DFT results

formula	symmetry	case	theory	remark	result
2H-WSe2	-	substitutional Cl impurity at the Se site next to the Se vacancy (Cl_{Se}–V_{Se}), 2H, expt. lattice, -1 charge state	r²SCAN	such values missed their lab check, which had only other elements	W 4f ΔBE (initial state, defective minus perfect crystal, 2-atom average at 1.7 Å from the defect center) -0.49 eV; W 4f XPS binding energy shift from the pristine host (initial-state approximation, one atom 1.8 Å away from the defect center) -0.70 eV; Se 3d ΔBE (initial state, defective minus perfect crystal, 2-atom average at 3.5 Å from the defect center) -0.46 eV; initial-state ΔEB(Se 3d) w.r.t. perfect crystal (avg. of 2 atoms at r = 3.6 Å from defect center, lower-valued of 2 site types at this r) -0.47 eV; selenium 3d initial-state chemical shift in binding energy, referenced to the perfect lattice and averaged over the 2 atoms in the higher-valued of 2 distinct sets lying 3.6 Å from the centre of the defect -0.37 eV; initial-state ΔEB(Se 3d) w.r.t. perfect crystal (avg. of 4 atoms at r = 3.7 Å from defect center, lower-valued of 2 site types at this r) -0.34 eV
2H-WS2	P63/mmc	Se on S's site, 2H polytype, at the measured lattice, charge 0	r²SCAN	such values missed their lab check, which had only other elements	W 4f ΔBE (initial state, defective minus perfect crystal, 3-atom average at 2.5 Å from the defect center) -0.06 eV; S 2p ΔBE (initial state, defective minus perfect crystal, 6-atom average at 3.2 Å from the defect center) 0.00 eV; S 2p XPS binding energy shift from the pristine host (initial-state approximation, one atom 3.3 Å away from the defect center) -0.02 eV; S 2p ΔBE (initial state, defective minus perfect crystal, 3-atom average at 3.4 Å from the defect center) 0.02 eV; W 4f ΔBE (initial state, defective minus perfect crystal, 2-atom average at 4.0 Å from the defect center) -0.01 eV; S 2p ΔBE (initial state, defective minus perfect crystal, 2-atom average at 4.6 Å from the defect center) -0.02 eV